* H2O on PF3-precovered Rh(111) (3.0 PF3/nm²), slab cell with a surface area of 1.01 nm²: optB88-vdW//rev-vdW-DF2 (remark: the same calculation in rev-vdW-DF2 missed its lab check on clean surfaces) adsorption energy (negative if bound) -0.61 eV, change in adsorption energy from the clean surface (positive if weaker) -0.09 eV
* Ir(Me-amd)(CO)2 adsorbed on Ir(111) precovered with 7.4 O per nm², 1.61 nm² cell, Me-amd: N,N'-dimethylacetamidinate: rev-vdW-DF2 (remark: this method missed its lab check on clean surfaces) adsorption energy (negative if bound) -2.26 eV, change in adsorption energy from the clean surface (positive if weaker) 1.12 eV
* (CH3)3CNH2 adsorbed on Ru(0001) precovered with 1.3 cod per nm², 1.59 nm² cell, cod: 1,5-cyclooctadiene: RPBE//rev-vdW-DF2 (remark: the same calculation in rev-vdW-DF2 missed its lab check on clean surfaces) adsorption energy (negative if bound) 0.03 eV
* surface-bound AlCl2F on aluminum-terminated NiAl(100): optB88-vdW//rev-vdW-DF2 (remark: the same calculation in rev-vdW-DF2 missed its lab check) adsorption energy (negative if bound) -2.82 eV, formation energy (against Al(s), HCl(g), HF(g) and H2(g)) -6.37 eV
* ZrCl4 on mono-Br-terminated Si(100)-(2×1), both dimer atoms carrying one Br each, adsorbed without dissociation, 0.85/nm²: r²SCAN+rVV10 (remark: not checked against measurements) adsorption energy (negative if bound) -0.37 eV